Crystal, Symmetry, Theory, Reflectance (450 nm) [%], Reflectance (550 nm) [%], Reflectance (633 nm) [%], Reflectance (650 nm) [%]
PdAsSe3, P21/m, r²SCAN+rVV10, 56, 56, 55, 54